Computed values

[ωB97X-D3(BJ)] gaseous Si(allyl)Cl3, name: (allyl)trichlorosilane: stockholder (Hirshfeld) charge on Si = 0.36 e, Hirshfeld partial charge on the allyl moiety = -0.06 e, Hirshfeld charge q(Cl) per atom = -0.10 e
[HISS] monoclinic HfO2 [P21/c], Sn on Hf's site, net spin 1 μB at charge +1 and 0 μB at charge 0 (remark: such values missed their lab check): vertical emission energy for radiative electron capture at charge state +1 = 4.48 eV